DFT results

With r2SCAN meta-GGA, we obtain for a vacancy of Si next to interstitial H in 4H-SiC (P63mc) (4H polytype, charge -2, C1 but nearly Cs symmetry, local vibrational mode: the highest of 3, mainly a stretch of C-H) a kinetic energy distribution (KED) fraction for the H atom in the defect of 0.93, a squared amplitude of the normalized mass-weighted eigenvector on a C atom 1.10 Å from the defect H of 0.07 and an inclination to the c axis of the motion of the hydrogen atom in the defect of 70 degrees.
With r2SCAN meta-GGA, we obtain for the Sr-C pair (SrHf–CO) in baddeleyite-type HfO2 (charge -1, at a 3-fold site of O, C1 symmetry, local vibrational mode: the only one, mainly a stretch of O-C) a kinetic energy distribution (KED) fraction for the C atom in the defect of 0.72 and a normalized kinetic energy distribution (KED) weight in the mode for a neighboring O atom 1.48 Å away from the defect's C of 0.22.
With r2SCAN meta-GGA, we obtain for the O-C pair (O(i)–C(i)) in diamond cubic Si (charge 0, Cs symmetry, local vibrational mode: the 4th highest of 5, mostly of atoms other than the defect's C and O) a mode KE fraction on one Si at 1.78 Å from defect C (higher of 2 values) of 0.49, a squared amplitude of the normalized mass-weighted eigenvector on a Si atom 1.76 Å from the defect C of 0.20, a kinetic energy distribution (KED) fraction for the O atom in the defect of 0.09, a mode KE fraction on one Si at 1.78 Å from defect C (lower of 2 values) of 0.07 and a squared amplitude of the normalized mass-weighted eigenvector on a Si atom 1.75 Å from the defect O of 0.03.